Calculated properties

With r2SCAN, we obtain for magnetite (Fe3O4) (Fd-3m) (+4.5% shear strain between [110] and [001]) (remark: doubtful: the cells may differ in a second way, such as a distortion that only some of them made, so their differences needn't come from the stated change) a shear stress τ of 2.098 GPa. With HSE06, we obtain for rutile O2V (+3% [001]/[100] shear strain) a shear stress τ of 4.280 GPa. Calculations on C22H12S2 (P21) (+3% [010]/[100] shear strain) with r²SCAN+D3(BJ) yield a shear stress τ of 0.200 GPa. With PBEsol, we obtain for AlRu7 (Fm-3m) (+4.5% [110]/[001] shear strain) a shear stress τ of 8.486 GPa. Calculations on MoO8Ta2 (Cmm2) (+6.75% [010]/[001] shear strain) with PBEsol yield a shear stress τ of 3.719 GPa. Calculations on fluorite-type AuIn2 (+3.6% [001]/[110] shear strain) with HISS yield a shear stress τ of 0.634 GPa. With PBEsol, we obtain for Be2F8Na2Sr (R-3m) (+1.2% [11-20]/[1-100] shear strain) a shear stress τ of 0.204 GPa. Calculations on γ-O3W (+1.5% [010]/[001] shear strain) with r2SCAN (remark: doubtful: the cells may differ in a second way, such as a distortion that only some of them made, so their differences needn't come from the stated change) yield a shear stress τ of 1.027 GPa. Calculations on LiNb13O33 (C2/m) (+0.75% [100]/[010] shear strain) with PBEsol yield a shear stress τ of 0.101 GPa. Calculations on BiGaNa (C2/m) (+2.4% [100]/[010] shear strain) with r2SCAN (remark: doubtful: the cell may not be fully relaxed) yield a shear stress τ of 0.170 GPa.